## a-InGaZnO4 (cooling rate 3 K/ps), O atom (bonded to 2 Ga and 1 Zn; to 1 In, 2 Ga and 1 Zn without the defect; 2.46 Å from the defect) at an O vacancy (charge 0; the missing O was bonded to 2 Ga and 2 Zn; nearest metals Ga at 1.5 Å, Zn at 1.8 Å, Zn at 1.9 Å, Ga at 2.4 Å and Zn at 3.5 Å)
HSE06 on r2SCAN geometries results
remark: such values missed their lab check; a learned potential made the glass
oxygen-17 quadrupolar coupling C_Q: 5.00 MHz

## (10-10)-oriented AlN with one Al–NH2 bond per surface Al and one N–H bond per surface N, etch step *Al + *NH2 + HF(g) + HF(g) → *Al-F + HF(g) + NH3(g) (HF turning NH2 into NH3, with a second HF as the proton's relay), in-plane cell area of 0.93 nm²
r2SCAN+rVV10 results
remark: not checked against measurements; a higher saddle may lie on the way; the saddle covers only a later part of the step; the saddle covers only part of the step
reverse barrier from the adsorbed products: 0.07 eV

## bare Ir(111) surface, C atom (bonded to 2 H and C, and to Ir of the surface; one of 2 alike) of intact adsorbed C2H4, surface coverage 0.98 nm⁻²
r2SCAN ΔSCF on r2SCAN+rVV10 geometries results
EB(C 1s) (EF = 0, calibrated to one experimental line): 282.95 eV

## cubic zinc telluride (F-43m, No. 216), shear displacement of 1/2[1-10] across the (111) slip plane, slip between the closely spaced atomic planes (glide set)
r²SCAN results
remark: not checked against measurements
unstable stacking fault energy γ_usf with in-plane relaxation also allowed: 616 mJ/m²
u_max/u_slip on the γ-line, relaxed both normal to the plane and sideways: 0.25